Simulation summary

r²SCAN run on ordered Ga1.5Al0.5NP [R3m, rhombohedral], (11-20) surface plane, 5.3 Å thick film finished: mean distance to the closest neighbouring atom = 1.988 angstrom, slab thickness d between the centres of the outermost atoms = 4.335 angstrom, minimum interatomic distance = 1.797 angstrom
rVV10 run on RuTlOCl4 [C2/m], sheet, 1 layer (remark: doubtful) finished: mean density of states in a window of roughly ±0.2 eV centred on E_F = 0.492 states/eV per atom
r²SCAN run on Cr2Rh3Pt4 [C2/m, monoclinic], (001) surface plane, 7.6 Å thick film (remark: not the ground state; doubtful) finished: net magnetization = 0.29 μB per atom
GGA-PBEsol run on MoNiAu2 [P4mm], neutral Mo-on-Ni antisite, 32-atom cell, from the pure elements (remark: doubtful: the cells may differ in a second way, such as a distortion that only some of them made, so their differences needn't come from the stated change) finished: E_f = 0.58 eV